Calculated properties

Formula	Space group	System	Method	Ionization potential [eV]
SrMn(SeO4)2	R-3	(10-14) surface, ending in O over O and O, from the bulk band edges	HSE06 hybrid DFT	7.9
Al2AsP	I-42d	(102) surface, ending in Al2AsP over Al2AsP, from the bulk band edges	HSE06 hybrid DFT	6.0
chiolite Na5Al3F14(1 0 1) surface	-	F-terminated, with F, F, Na, NaAl, Na, F, F, F, F, F and F beneath, from the bulk band edges	r2SCAN meta-GGA	9.4
triclinic Ca4HfN4(2 -2 1) surface	P-1	terminated by CaN (out of Ca4HfN4), with Ca3HfN3 (out of Ca4HfN4) and Ca4HfN4 beneath, from the bulk band edges	HSE06 hybrid DFT	3.4